{"formula": "amorphous HfO2 film on amorphous In3GaZn2O8", "case": "O atom (bonded to 1 H at 0.98 Å, 1 Ga at 1.93 Å and 1 In at 2.24 Å; bonded to the added H; 6.1 Å into the amorphous In3GaZn2O8 from the interface) at Sn on In's site with added H (charge +2; 4.4 Å into the amorphous In3GaZn2O8 from the interface) in a stack", "xc": "r²SCAN ΔSCF on HSE06 geometries", "remark": "atoms' shifts narrowly missed their lab check; one small model of the interface", "core-level O 1s binding-energy shift (relative to the same atom without the defect) [eV]": 2.59}
{"formula": "amorphous InGaZnO4 cooled from the melt at 3 K/ps", "case": "O atom (neighbours Ga at 1.82 Å (which has 4 O), Zn at 1.91 Å (4 O), Ga at 1.92 Å (4 O); 2.49 Å from the defect) at interstitial H (charge -1; as H on metal; nearest metals Zn at 1.7 Å, Ga at 1.8 Å, Ga at 3.0 Å, Zn at 3.3 Å and Ga at 3.3 Å)", "xc": "r²SCAN ΔSCF", "remark": "not checked against measurements; a learned potential made the glass; usually not the lowest form at this charge; includes a lasting rearrangement of the glass; without the cell's charged background, about 0.2 eV higher per unit of positive charge", "core-level O 1s binding-energy shift (relative to its element's mean in the defect-free film) [eV]": -0.05}
{"formula": "monoclinic HfO2", "sg": "P2_1/c, monoclinic", "case": "Sn-N pair (Sn_Hf–N_i), charge +3, atom: O with 1 N at 1.43 Å and 3 Hf at 2.31 to 2.36 Å, 1.4 Å from the defect", "xc": "PBEsol ΔSCF on r²SCAN geometries", "remark": "such values missed their lab check", "core-level O 1s binding-energy shift (relative to the same site in the perfect crystal) [eV]": 2.71, "core-level O 1s binding-energy shift (relative to the mean over O's sites in the perfect crystal) [eV]": 2.95}
{"formula": "amorphous In-Ga-Zn oxide (In:Ga:Zn = 2:1:1)", "case": "O atom (neighbours Ga at 1.83 Å (which has 4 O), Zn at 2.05 Å (4 O), In at 2.10 Å (6 O), Ga at 2.25 Å (5 O)), defect-free, quenched sample 6", "xc": "LAK ΔSCF on r²SCAN geometries", "remark": "not checked against measurements; a learned potential made the glass", "core-level O 1s binding-energy shift (relative to its element's mean in the defect-free film) [eV]": -0.02}
{"formula": "amorphous In-Ga oxide (In:Ga = 1:1)", "case": "hydroxyl's O at interstitial H (charge +1)", "xc": "LAK ΔSCF on r²SCAN geometries", "remark": "a learned potential made the glass; without the cell's charged background, about 0.2 eV higher per unit of positive charge; some sites include a lasting rearrangement of the glass", "core-level O 1s binding-energy shift (relative to its element's mean in the defect-free film, mean over the 4 sites where it's bonded to 1 In and 1 Ga) [eV]": 1.23}
{"formula": "amorphous SiO2 surface with Si-CH3 species at an areal density of 4.1 nm⁻²", "case": "O atom (bonded to C and Al, and to Si of the surface) of intact adsorbed AlMe2(OiPr), 0.69 nm⁻² coverage", "xc": "HSE06 ΔSCF on r²SCAN+rVV10 geometries", "remark": "not checked against measurements; one small patch, and a learned potential made the glass", "core-level O 1s binding-energy shift (relative to O bonded to C and Al in gaseous AlMe2(OiPr)) [eV]": 1.18}
{"formula": "amorphous phase of In-Ga-Zn-O with 4:2:3 cation stoichiometry", "case": "O atom (of a hydroxyl; neighbours In at 2.23 Å (which has 5 O), In at 2.26 Å (6 O), In at 2.31 Å (5 O); H at 0.995 Å; 1.0 Å from the defect) at interstitial H (charge +1; as a hydroxyl; nearest metals In at 2.6 Å, In at 2.6 Å, In at 2.7 Å, Ga at 2.8 Å and In at 3.0 Å)", "xc": "HSE06 ΔSCF on r²SCAN geometries", "remark": "a learned potential made the glass; without the cell's charged background, about 0.2 eV higher per unit of positive charge", "core-level O 1s binding-energy shift (relative to its element's mean in the defect-free film) [eV]": 1.46}
{"formula": "Al2O3 on Al0.25Ga0.75N(0001)", "case": "O atom (bonded to 1 Al at 1.87 Å and 2 Ga at 1.96 to 2.01 Å; 0.1 Å from the defect's centre; 1.5 Å into the Al0.25Ga0.75N from the interface at the Ga face (0001) of Al0.25Ga0.75N) at an N vacancy (charge +1; 1.5 Å into the Al0.25Ga0.75N from the interface at the Ga face (0001) of Al0.25Ga0.75N) in a stack", "xc": "HSE06 ΔSCF", "remark": "atoms' shifts narrowly missed their lab check; one small model of the interface; the glass has partly ordered; includes a wider rearrangement of the stack; atoms move off their sites; includes this model's interface dipole", "core-level O 1s binding-energy shift (relative to the mean line inside the amorphous Al2O3 without the defect) [eV]": 0.59}
{"formula": "bare Rh(111)", "case": "O atom (bonded to Ru, and to 2 Rh of the surface; one of 2 alike) of intact adsorbed RuO4, coverage 1.01 per nm²", "xc": "RPBE ΔSCF on r²SCAN+rVV10 geometries", "remark": "not checked against measurements; partly dissociated, with a bond stretched by over 18%; at best metastable, as a reacted form is lower", "core-level O 1s binding-energy shift (relative to O bonded to Ru in gaseous RuO4, after adding the adsorbate-free surface's work function) [eV]": -4.49}
{"formula": "nitrided SiO2 on the polar faces of 4H-SiC", "case": "O atom (bonded to 2 Si at 1.58 to 1.71 Å with an angle of 131°; 2.6 Å from the defect's centre; 0.9 Å into the amorphous SiO2 from the interface at the Si face (0001) of 4H-SiC) at an O vacancy (charge +2; 0.9 Å into the amorphous SiO2 from the interface at the Si face (0001) of 4H-SiC) in a stack", "xc": "r²SCAN ΔSCF on HSE06 geometries", "remark": "atoms' shifts narrowly missed their lab check; one small model of the interface", "core-level O 1s binding-energy shift (relative to the same atom without the defect) [eV]": 2.11}
{"formula": "amorphous In2O3", "case": "O atom (neighbours In at 2.11 Å (which has 5 O), In at 2.26 Å (5 O), In at 2.26 Å (5 O), In at 2.62 Å (6 O); 2.75 Å from the defect) at an O vacancy (charge 0; the missing O was bonded to 3 In; nearest metals In at 1.5 Å, In at 2.0 Å, In at 2.3 Å, In at 3.4 Å and In at 3.6 Å)", "xc": "r²SCAN ΔSCF", "remark": "not checked against measurements; a learned potential made the glass; it may ionize in a larger cell", "core-level O 1s binding-energy shift (relative to its element's mean in the defect-free film) [eV]": -0.04}
{"formula": "nitrided SiO2 on Si(001)", "case": "O atom (bonded to 2 Si at 1.63 to 1.65 Å with an angle of 122°; 5.6 Å into the amorphous SiO2 from the interface) in a stack", "xc": "r²SCAN ΔSCF on HSE06 geometries", "remark": "atoms' shifts narrowly missed their lab check; one small model of the interface", "core-level O 1s binding-energy shift (relative to the mean line inside the amorphous SiO2) [eV]": -0.05}
{"formula": "HfO2 (monoclinic, (001) orientation) on SiO2 (amorphous)", "case": "O atom (bonded to 1 Si at 1.71 Å and 2 Hf at 2.10 to 2.12 Å; 2.1 Å from the defect's centre; 0.5 Å into the monoclinic HfO2 from the interface) at an O vacancy (charge +2; 2.6 Å into the monoclinic HfO2 from the interface) in a stack", "xc": "PBEsol ΔSCF on HSE06 geometries", "remark": "atoms' shifts narrowly missed their lab check; one small model of the interface", "core-level O 1s binding-energy shift (relative to the mean line inside the monoclinic HfO2 without the defect) [eV]": 1.66, "initial-state part of the O 1s shift (relative to the mean line inside the monoclinic HfO2 without the defect) [eV]": 1.08, "final-state (screening) part of the O 1s shift (relative to the mean line inside the monoclinic HfO2 without the defect) [eV]": 0.58}
{"formula": "alpha-Al2O3", "sg": "R-3c, rhombohedral", "case": "H interstitial (H_i), charge -1, atom: O with 4 Al at 1.84 to 2.16 Å, 3.5 Å from the defect", "xc": "PBEsol ΔSCF on r²SCAN geometries", "remark": "such values missed their lab check", "core-level O 1s binding-energy shift (relative to the perfect crystal) [eV]": -0.59}
{"formula": "amorphous phase of In-Ga-Zn-O with 2:2:1 cation stoichiometry", "case": "O atom (neighbours Ga at 1.86 Å (which has 4 O), Ga at 1.87 Å (4 O), In at 2.17 Å (6 O)), quenched sample no. 8, free of defects", "xc": "HSE06 ΔSCF on r²SCAN geometries", "remark": "not checked against measurements; a learned potential made the glass", "core-level O 1s binding-energy shift (relative to its element's mean in the defect-free film) [eV]": 0.71}
{"formula": "unpassivated silicon (100) in the p(2×2) tilted-dimer structure", "case": "O atom (bonded to H and C, and to Si of the surface) of intact adsorbed iPrOH, 0.85 nm⁻² coverage", "xc": "HSE06 ΔSCF on r²SCAN+rVV10 geometries", "remark": "not checked against measurements", "core-level O 1s binding-energy shift (relative to O bonded to H and C in gaseous iPrOH) [eV]": 1.23}
{"formula": "Hf0.5Zr0.5O2/SiO2 on Si(001)", "case": "O atom (bonded to 2 Si at 1.62 to 1.64 Å with an angle of 142°; 2.6 Å into the amorphous SiO2 from the Si/SiO2 interface at the channel's lower face) in a stack", "xc": "HSE06 ΔSCF", "remark": "atoms' shifts narrowly missed their lab check; one small model of the interface", "core-level O 1s binding-energy shift (relative to the mean line inside the amorphous SiO2 on the channel's upper face) [eV]": -0.31}
{"formula": "orthorhombic-phase (100) HfO2 on top of a-Al2O3", "case": "O atom (bonded to 3 Hf at 2.03 to 2.16 Å; 5.8 Å into the orthorhombic HfO2 from the interface) in a stack", "xc": "r²SCAN ΔSCF on HSE06 geometries", "remark": "atoms' shifts narrowly missed their lab check; one small model of the interface", "core-level O 1s binding-energy shift (relative to the mean line inside the orthorhombic HfO2) [eV]": -0.19}
{"formula": "ZrO2(-111) (monoclinic, clean surface)", "case": "O atom (bonded to H and C, and to Zr of the surface) of intact adsorbed acetic acid, 0.75 nm⁻² coverage", "xc": "HSE06 ΔSCF on r²SCAN+rVV10 geometries", "remark": "not checked against measurements; at best metastable, as a reacted form is lower", "core-level O 1s binding-energy shift (relative to O bonded to H and C in gaseous AcOH) [eV]": -1.71}
{"formula": "CoSi2(111) (bare, Si-Co-Si termination)", "case": "O atom (bonded to C; one of 3 alike) of intact adsorbed Co(CO)3(NO), 0.91 nm⁻² coverage", "xc": "PBEsol ΔSCF on r²SCAN+rVV10 geometries", "remark": "not checked against measurements; at best metastable, as a reacted form is lower", "core-level O 1s binding-energy shift (relative to O bonded to C in gaseous Co(CO)3(NO), after adding the adsorbate-free surface's work function) [eV]": -2.00}
{"formula": "sandwich of non-crystalline HfO2 between tungsten (110) slabs enriched in oxygen by 6.2 atoms per nm²", "case": "O atom (bonded to 3 W at 2.09 to 2.15 Å and 1 Hf at 2.25 Å; 1.4 Å outside the electrode's outer plane) in a stack", "xc": "LAK ΔSCF on r²SCAN geometries", "remark": "atoms' shifts narrowly missed their lab check; one small model of the interface; the stack has a lower, rebuilt form; the shift's zero is unsure by a few tenths of an eV", "core-level O 1s binding-energy shift (relative to the mean line 3 to 5.5 Å from the metal in the amorphous HfO2) [eV]": -0.05}
{"formula": "bare, unpassivated (10-10) AlN", "case": "O atom (bonded to H and O, and to Al of the surface) of intact adsorbed H2O2, 1.08 nm⁻² coverage", "xc": "HSE06 ΔSCF on r²SCAN+rVV10 geometries", "remark": "not checked against measurements; at best metastable, as a reacted form is lower; less sure, as electrons probably drifted into a level that the hole pulls down", "core-level O 1s binding-energy shift (relative to O bonded to H and O in gaseous H2O2) [eV]": -0.94}
{"formula": "Ru(0001), with a full layer of H in fcc hollows", "case": "O atom (in CH3O; bonded to C, and to 3 Ru of the surface) of reacted HCHO (turned into CH3O (with H from the slab, on Ru)), coverage 0.99 per nm²", "xc": "PBEsol ΔSCF on r²SCAN+rVV10 geometries", "remark": "not checked against measurements; other products may be lower", "core-level O 1s binding-energy shift (relative to O bonded to C in gaseous HCHO, after adding the adsorbate-free surface's work function) [eV]": -2.92}
{"formula": "amorphous HfO2 capacitor with TiN(001) electrodes and 5.2 excess O atoms per nm²", "case": "O atom (bonded to 1 H at 0.97 Å, 1 Ti at 2.20 Å and 2 Hf at 2.33 to 2.35 Å; bonded to the added H; 2.1 Å into the amorphous HfO2 from the electrode's outer plane) at H on O's site (2.6 Å into the amorphous HfO2 from the electrode's outer plane) in a stack", "xc": "PBEsol ΔSCF on r²SCAN geometries", "remark": "atoms' shifts narrowly missed their lab check; one small model of the interface; the stack has a lower, rebuilt form; atoms move off their sites; the shift's zero is unsure by a few tenths of an eV", "core-level O 1s binding-energy shift (relative to the mean line 3 to 5.5 Å from the metal in the amorphous HfO2 without the defect) [eV]": 1.65, "initial-state part of the O 1s shift (relative to the mean line 3 to 5.5 Å from the metal in the amorphous HfO2 without the defect) [eV]": 1.32, "final-state (screening) part of the O 1s shift (relative to the mean line 3 to 5.5 Å from the metal in the amorphous HfO2 without the defect) [eV]": 0.33}
{"formula": "Al2O3/GaN(0001)", "case": "O atom (bonded to 3 Al at 1.72 to 1.89 Å; 3.7 Å from the defect's centre; 2.9 Å into the amorphous Al2O3 from the interface at the Ga face (0001) of GaN) at an O vacancy (charge 0; 2.7 Å into the amorphous Al2O3 from the interface at the Ga face (0001) of GaN) in a stack", "xc": "r²SCAN ΔSCF on HSE06 geometries", "remark": "atoms' shifts narrowly missed their lab check; one small model of the interface; the glass has partly ordered", "core-level O 1s binding-energy shift (relative to the same atom without the defect) [eV]": -0.04}
{"formula": "a-HfO2 on monolayer WS2", "case": "O atom (bonded to 3 Hf at 2.00 to 2.11 Å; 3.8 Å from the defect's centre; 4.4 Å into the amorphous HfO2 from the interface) at an O dangling bond (backed by three Hf) (charge -1; 2.0 Å into the amorphous HfO2 from the interface) in a stack", "xc": "r²SCAN ΔSCF on HSE06+D3(BJ) geometries", "remark": "atoms' shifts narrowly missed their lab check; one small model of the interface", "core-level O 1s binding-energy shift (relative to the mean line inside the amorphous HfO2 without the defect) [eV]": -0.14}